First-principles data

When a sheet of InGaSe₂ in P6₃mc, No. 186 (3L) is calculated with PBE+D3(BJ) (remark: doubtful), the electron affinity is 4.91 eV.

When a (110) film of LuAuSn (thickness ~7 Å, Zn replacing the outermost Au atoms) is calculated with DFT-PBE, the electron affinity is 3.97 eV.

We ran PBE+D3 on a (0001) film of germanium nitride (thickness ~8 Å, As replacing the outermost N atoms) and found that its electron affinity is 4.47 eV.

When the (010) surface of Ti2N2O in Cmc21 (9.0 Å film) is calculated with DFT-PBEsol, the electron affinity is 2.65 eV.

When a sheet of 3R-MoSSe in R3m, No. 160 (3L) is calculated with rVV10 (remark: doubtful), the electron affinity is 3.81 eV.

When the (112̄0) facet of Cd₂Zn₃S₄Se in R3m, No. 160 (4.0-Å-thick slab) is calculated with DFT-r2SCAN, the electron affinity is 3.44 eV.

We ran r2SCAN+D3(BJ) on a sheet of Bi₃SbS₂Te₄ in Cm, No. 8 (2L) (remark: doubtful) and found that its electron affinity is 4.28 eV.

When a (001) film of lithium iodide (thickness ~15 Å, Ag replacing the outermost Li atoms) is calculated with HSE06@PBE, the electron affinity is 3.77 eV.

When a sheet of SbAsP₂ in P1, No. 1 (thickness 1 layer) is calculated with DFT (LDA) (remark: doubtful), the electron affinity is 3.60 eV.

When the (112̄0) facet of GaAlNAs in R3m, No. 160 (5.4-Å-thick slab) is calculated with PBE+D3, the electron affinity is 4.68 eV.

We ran DFT-HSE06 on a neutral zirconium antisite on the hafnium site (next to 5 S and 1 Se) in a sheet of Hf₂ZrS₃Se₃ (27-atom simulation cell) and found that its electron affinity is 4.88 eV.

When the (100) facet of LiBGeO₄ in I4̄, No. 82 (4.6-Å-thick slab) is calculated with RPBE, the electron affinity is 2.90 eV.